When the aqueous equilibrium [Nb(C6H6O7)(OH)3] ⇌ [Nb(C6H5O7)(OH)3]⁻ + H⁺ (ligand, in any protonation state: citrate) is calculated with ωB97M-V/SMD//B3LYP-D4 with 12 explicit outer waters (remark: this method missed its lab check; the method's mean absolute error on like measurements is 1.6 log units), the pKa at 25 °C is -0.5 and the standard Gibbs energy of reaction at 25 °C is -3.0 kJ/mol.

When O$_3$ adsorbed on a bare InP(110) slab (non-dissociative adsorption, θ = 0.68 nm⁻²) is calculated with RPBE-D3//r²SCAN+rVV10 (remark: the same calculation in r2SCAN+rVV10 missed its lab check; at best metastable, as a reacted form is lower in r2SCAN+rVV10), the adsorption energy (negative if bound) is -0.95 eV.